Computed values

Calculations on monoclinic KCePdSe3 in P21/m with r²SCAN+rVV10 yield an electrons per atom (filled shells, K 3p) of 6.0, a band centre from the Fermi level (filled shells, K 3p) of -13.87 eV, an electrons per atom (filled shells, Ce 5d) of 2.2, an electrons per atom (filled shells, Ce 4f) of 1.0, a band centre from the Fermi level (filled shells, Ce 4f) of -1.12 eV and an electrons per atom (filled shells, Pd 4d) of 9.1. Calculations on trigonal Na2Ba6Mn2Ta2O17 in P-3m1 with r²SCAN+U yield an electrons per atom (filled shells, Ba 5p) of 5.9, a band centre from the valence band top (filled shells, Ba 5p) of -10.97 eV, an electrons per atom (filled shells, Mn 3d) of 4.8, a band centre from the valence band top (filled shells, Mn 3d) of -4.35 eV, an electrons per atom (filled shells, Ta 5d) of 2.4 and a band centre from the valence band top (filled shells, Ta 5d) of -3.15 eV. Calculations on Ta2Pd9Te in P4/mmm with DFT (r2SCAN) yield an electrons per atom (filled shells, Ta 5d) of 3.6, a band centre from the Fermi level (filled shells, Ta 5d) of -3.95 eV, an electrons per atom (filled shells, Pd 4d) of 9.2, a band centre from the Fermi level (filled shells, Pd 4d) of -3.66 eV, an electrons per atom (filled shells, Te 5s) of 1.8 and a band centre from the Fermi level (filled shells, Te 5s) of -12.17 eV. Calculations on cubic Ti4Bi3 in I-43d with DFT (r2SCAN) yield an electrons per atom (filled shells, Ti 3d) of 2.9, a band centre from the Fermi level (filled shells, Ti 3d) of -1.81 eV, an electrons per atom (filled shells, Bi 6s) of 1.7, a band centre from the Fermi level (filled shells, Bi 6s) of -11.83 eV, an electrons per atom (filled shells, Bi 6p) of 3.9 and a band centre from the Fermi level (filled shells, Bi 6p) of -3.56 eV. With DFT (r2SCAN), we obtain for BaNiCrS3 in Cmcm an electrons per atom (filled shells, S 3p) of 5.0 and a band centre from the Fermi level (filled shells, S 3p) of -4.15 eV. With DFT (r2SCAN), we obtain for orthorhombic Co3Ga2Ge2 in Immm an electrons per atom (filled shells, Ge 4s) of 1.3, a band centre from the Fermi level (filled shells, Ge 4s) of -9.66 eV, an electrons per atom (filled shells, Ge 4p) of 2.8 and a band centre from the Fermi level (filled shells, Ge 4p) of -4.68 eV. With DFT (r2SCAN), we obtain for Y3RhGa5 in P-62m an electrons per atom (filled shells, Ga 4p) of 2.2 and a band centre from the Fermi level (filled shells, Ga 4p) of -2.61 eV. Calculations on hexagonal Ti6PdSn2 in P-62m with DFT (r2SCAN) yield an electrons per atom (filled shells, Ti 3d) of 2.9, a band centre from the Fermi level (filled shells, Ti 3d) of -1.40 eV, an electrons per atom (filled shells, Pd 4d) of 9.1, a band centre from the Fermi level (filled shells, Pd 4d) of -4.50 eV, an electrons per atom (filled shells, Sn 5s) of 1.4 and a band centre from the Fermi level (filled shells, Sn 5s) of -8.12 eV. Calculations on monoclinic Na3PaU2Se6 in C2/m with r²SCAN+rVV10 yield an electrons per atom (filled shells, Pa 6d) of 2.5, an electrons per atom (filled shells, Pa 5f) of 1.8, a band centre from the Fermi level (filled shells, Pa 5f) of -1.21 eV, an electrons per atom (filled shells, U 6d) of 2.3, an electrons per atom (filled shells, U 5f) of 3.0 and a band centre from the Fermi level (filled shells, U 5f) of -1.00 eV. Calculations on Ti4ZnGeN2 in P-6m2 with DFT (r2SCAN) yield an electrons per atom (filled shells, Ti 3d) of 2.8, a band centre from the Fermi level (filled shells, Ti 3d) of -2.63 eV, an electrons per atom (filled shells, Zn 3d) of 9.9, a band centre from the Fermi level (filled shells, Zn 3d) of -6.93 eV, an electrons per atom (filled shells, Ge 4s) of 1.5 and a band centre from the Fermi level (filled shells, Ge 4s) of -9.10 eV. Calculations on orthorhombic Y4AlTe3 in Cmmm with r²SCAN+rVV10 yield an electrons per atom (filled shells, Y 4d) of 2.1, a band centre from the Fermi level (filled shells, Y 4d) of -2.77 eV, an electrons per atom (filled shells, Al 3p) of 2.6, a band centre from the Fermi level (filled shells, Al 3p) of -1.21 eV, an electrons per atom (filled shells, Te 5s) of 1.6 and a band centre from the Fermi level (filled shells, Te 5s) of -12.55 eV. Calculations on NiCoGeO4 in P4122 with r²SCAN+U yield an electrons per atom (filled shells, Ge 4p) of 0.9, a band centre from the valence band top (filled shells, Ge 4p) of -5.72 eV, an electrons per atom (filled shells, O 2p) of 5.1 and a band centre from the valence band top (filled shells, O 2p) of -3.82 eV.